DFT results

[DFT-PBEsol] Ag4Zn5Al in P4/mmm: calculated Eg = 0.00 eV
[hybrid DFT (HSE06)] iridium boride IrB in Cmcm, (100) surface plane, 8.1 Å thick film: calculated Eg = 0.00 eV